r2SCAN meta-GGA gives La3Mg3Pd2In (space group P-62m) an E<sub>f</sub> of -0.6 eV atom⁻¹. r2SCAN meta-GGA gives Ca2Rh5SnSi2 (space group P4/mbm) a plasma energy of 2.94 eV, a root mean square (RMS) electron velocity on the Fermi surface of 5.00 ×10⁵ m/s, a ρ<sub>0</sub> × λ of 30.0 ×10⁻¹⁶ Ω m², a ħω_p,min of 1.93 eV, a largest principal plasma frequency of 4.30 eV and an electrical resistivity times electron mean free path (ρ·λ) for transport along the best axis of 14.8 ×10⁻¹⁶ Ω m². r2SCAN meta-GGA predicts that orthorhombic Hf2 Ni1 Rh5 (space group Pbam, orthorhombic) has a L* of 72, a CIE a* of 8, a b* of -12 and a C* (CIELAB color) of 14. r2SCAN meta-GGA gives cubic Rh6 Sb1 Sn1 (space group Fm-3m, cubic) an interband contribution to ε<sub>2</sub> at 0.5 eV of 45, an interband contribution to ε<sub>2</sub> at 0.75 eV of 30, an interband contribution to ε<sub>2</sub> at 1 eV of 36, an interband contribution to ε<sub>2</sub> at 1.25 eV of 41, an interband contribution to ε<sub>2</sub> at 1.5 eV of 49 and an interband contribution to ε<sub>2</sub> at 2 eV of 34.